TiMg in P4/mmm, No. 123 | PET-OMat-S (machine-learned potential) | energy relative to the CuPt type structure -6.38 meV/atom